Computed values

Q: What does r2SCAN on HSE06 geometries give for the Ti–Ca complex (TiGa–CaGa) in monoclinic gallia (charge +1, spin 1/2, on the Ga site with 6 O at a mean 2.00 Å and the Ga site with 6 O at a mean 2.00 Å, about C1 symmetry, nucleus: Ga with 4 O at 1.80 to 1.91 Å, 1.91 Å from the atom with the most spin) (remark: the isotropic part lacks core polarization; in a test radical the isotropic part was over 25% off the all-electron value)?
A: The Fermi contact term for ⁶⁹Ga is -74.0 MHz and the dipolar hyperfine coupling T(⁶⁹Ga) (A∥ = A_iso + 2T) is 1.55 MHz.

Task: estimate the r2SCAN on HSE06 geometries result for F on N's site next to P on N's site in wurtzite GaN in P63mc (charge +1, spin 1/2, about C1 symmetry, nucleus: Ga with 2 N at 1.92 Å and 1 P at 2.23 Å, with the most spin) (remark: this charge is never the stable one; the isotropic part lacks core polarization; in a test radical the isotropic part was over 25% off the all-electron value).
Answer: Fermi contact term for ⁶⁹Ga 1302 MHz and dipolar hyperfine coupling T(⁶⁹Ga) (A∥ = A_iso + 2T) 82.6 MHz

Task: estimate the r2SCAN on HSE06 geometries result for Pt substituting for Ga (PtGa) in cubic gallium monoarsenide (charge -2, spin 1/2, about Cs symmetry, nucleus: Ga with 4 As at 2.43 to 2.47 Å, 3.84 Å from the atom with the most spin, mean of 2 alike) (remark: the isotropic part lacks core polarization; in a test radical the isotropic part was over 25% off the all-electron value).
Answer: Fermi contact term for ⁶⁹Ga 128 MHz and dipolar hyperfine coupling T(⁶⁹Ga) (A∥ = A_iso + 2T) 5.66 MHz